1. Ba-Zn-In-Sn compound BaZnInSn (R3m, rhombohedral): HSE theoretical band gap 0.0 eV
2. calcium tantalum germanide (CaTaGe) (P4/nmm, tetragonal): r²SCAN resistivity from phonons at 300 K (in the basal plane) 28.96 μΩ cm, resistivity from phonons at 300 K (along c) 233.0 μΩ cm, electron-phonon coupling constant λ 0.415, electrons' mean free path at 300 K 5.562 nm
3. InAl3As3Sb (P3m1): BEEF-vdW shear modulus (Hill average) 31.26 GPa, Young's modulus (Hill average) 78.81 GPa, elastic constant C11 99.86 GPa, elastic constant C12 36.05 GPa, elastic constant C13 25.53 GPa
4. Sn4GeSe6 (C2/m, monoclinic): r²SCAN density of states within about 0.4 eV of the Fermi level 0.364 states/eV per atom, highest zone-centre vibration of the computed cell 167.6 cm⁻¹, energy of mixing from Sn5Se6 and Ge5Se6 in the C2/m structure 4.131 meV/atom
5. InGa3Sb3As (Pm, monoclinic): r²SCAN mean distance from Sb to its 4 nearest neighbours 2.684 Å, mean distance from As to its 4 nearest neighbours 2.560 Å
6. lead fluoride (PbF3) (Fm-3m, cubic): r²SCAN theoretical smallest direct gap 3.021 eV
7. FePt2Zn (P4/mmm): WC net magnetic moment 0.9 μB per atom
8. nickel cobalt silicide (NiCo2Si3) (P4/mmm, tetragonal), in the unit cell of RuCo2Si3: GGA-PBEsol mean distance to the nearest neighbour 2.429 Å, mean distance from the Ni site to its 14 nearest neighbours 2.610 Å
9. Au2MgSiSe2Te2 (C2, monoclinic): PBEsol+D3 mean electron effective mass 0.38 electron masses
10. Ca3SeC3 (Cmmm), +1% uniaxial strain along [010]: MS1 volume 22 Å³ per atom
11. RbHS (P21/m, monoclinic): RS-DDH theoretical smallest direct gap 5.820 eV
12. tetragonal SiS2 (I-42d), -1.6% biaxial strain in the (001) plane: PET-OMat-S (machine-learned potential) energy relative to the unstrained cell 0.835 meV/atom, mean in-plane stress, positive in tension -0.365 GPa
13. Mg-Cu-Al compound MgCuAl (I4mm, tetragonal): HSE12s (remark: without LO-TO splitting) highest zone-center phonon frequency 263 cm⁻¹
14. cadmium platinum tin oxide (CdPtSn2O6) (Cmmm, orthorhombic): r²SCAN lowest optical phonon at the zone centre (negative if imaginary) 63.52 cm⁻¹
15. zirconium niobium nitride (ZrNbN2) (P4/mmm, tetragonal), +2.25% [110]/[001] shear strain: r²SCAN (remark: without LO-TO splitting) highest zone-center phonon frequency 517 cm⁻¹
16. BePbZn2S4 (I-42m), on the lattice of BeHgZn2S4: B3LYP+SOC theoretical band gap 1.9 eV
17. NaSrCaInBr6 (R3, rhombohedral): HSE theoretical smallest direct gap 4.304 eV
18. Mg2SnSiO6 (C2/m): PET-OMAD-S (machine-learned potential) shear modulus (Hill average) 56.08 GPa, Young's modulus (Hill average) 151.3 GPa, highest zone-centre vibration of the computed cell 729.5 cm⁻¹, Poisson's ratio (Hill average) 0.349, longitudinal speed of sound in a polycrystal 6.905 km/s, transverse speed of sound in a polycrystal 3.325 km/s
19. La-Ni-Rh compound LaNi3Rh2 (Cmmm, orthorhombic): r2SCAN+rVV10 volume 15 Å³ per atom
20. Ti-W-Ru compound Ti3W2Ru (P4/mmm, tetragonal): r²SCAN density of states within about 0.2 eV of the Fermi level 1.066 states/eV per atom, Drude plasma energy (mean over directions) 6.492 eV, Drude plasma energy (in the basal plane) 7.199 eV, Drude plasma energy (along c) 4.771 eV, resistivity times mean free path, ρλ (mean over directions) 6.077 10⁻¹⁶ Ω m², resistivity times mean free path, ρλ (in the basal plane) 4.858 10⁻¹⁶ Ω m²
21. hafnium tin platinum selenide (HfSnPtSe6) (R3, rhombohedral), (0001) biaxial strain, ε_∥ = +2.4%, ε_⊥ = 0: rVV10 energy relative to the unstrained cell 10.66 meV/atom, mean in-plane stress, positive in tension 2.664 GPa
22. Sc-Pd-Pt compound Sc3Pd2Pt (P4/mmm, tetragonal): r²SCAN density of states within about 0.2 eV of the Fermi level 0.558 states/eV per atom, Drude plasma energy (mean over directions) 6.567 eV, Drude plasma energy (in the basal plane) 6.583 eV, Drude plasma energy (along c) 6.537 eV, resistivity times mean free path, ρλ (mean over directions) 8.289 10⁻¹⁶ Ω m², resistivity times mean free path, ρλ (in the basal plane) 8.186 10⁻¹⁶ Ω m²
23. rubidium tantalum fluoride (RbTaF6) (Fm-3m, cubic), +2% [001] uniaxial strain, lateral dimensions fixed: r²SCAN static dielectric constant 4
24. Cs3RbAu2HCl (Pm, monoclinic): PET-OMat-S (machine-learned potential) shear modulus (Hill average) 4.97 GPa, Young's modulus (Hill average) 12.64 GPa, highest zone-centre vibration of the computed cell 434.6 cm⁻¹, energy of mixing from Cs4Au2HCl and Rb4Au2HCl in the P2/m structure 3.729 meV/atom, Poisson's ratio (Hill average) 0.271, longitudinal speed of sound in a polycrystal 1.914 km/s